Calculations on hexagonal FeRu3 in P63/mmc, No. 194 with DFT-PBEsol yield a formation energy per atom of 0.03 eV per atom.
Calculations on orthorhombic WCr2Si6 in C222, No. 21 with PET-OMat-S (machine-learned potential) yield a formation energy per atom of -0.29 eV per atom.
Calculations on trigonal SrAl2Si2 in P-3m1, No. 164 with PET-OMAD-S (machine-learned potential) yield a formation energy per atom of -0.30 eV per atom.
With DFT-PBE, we obtain for a sheet of GeBiInSe4 a formation energy per atom of -0.37 eV per atom.
Calculations on PtLiAgH2 in C2/c with SCAN (remark: doubtful: it includes the strain energy of another functional's geometry) yield a formation energy per atom of -0.24 eV per atom.
With DFT-PBEsol, we obtain for hexagonal SiC in P63/mmc, No. 194 a formation energy per atom of 0.46 eV per atom. When SiC (phase not stated) is measured, the formation enthalpy is -65.3 kJ/mol (298 K).
Calculations on monoclinic SnSi2O6 in C2, No. 5 with SevenNet-l3i5 (machine-learned potential) yield a formation energy per atom of -2.29 eV per atom.
Calculations on trigonal InGaAs2 in P3m1, No. 156 with DFT-PBE (remark: doubtful: it includes the strain energy of another functional's geometry) yield a formation energy per atom of -0.25 eV per atom.
Calculations on defect chalcopyrite CdIn2Se4 in I-4, No. 82 with DFT-r2SCAN yield a formation energy per atom of -0.74 eV per atom.
With r²SCAN+D3(BJ)-ATM, we obtain for monoclinic BiSbSeTe2 in C2/m, No. 12 (remark: doubtful: it includes the strain energy of another functional's geometry) a formation energy per atom of -0.26 eV per atom.
With DFT-PBEsol, we obtain for β-Ge3N4 in P63/m (remark: doubtful) a formation energy per atom of -0.19 eV per atom. Measurements on Ge3N4 (phase not stated) find a formation enthalpy of -65.3 kJ/mol (298 K).
Calculations on monoclinic NaGeTaO5 in C2/c, No. 15 with MACE-MPA-0 (machine-learned potential) yield a formation energy per atom of -2.47 eV per atom.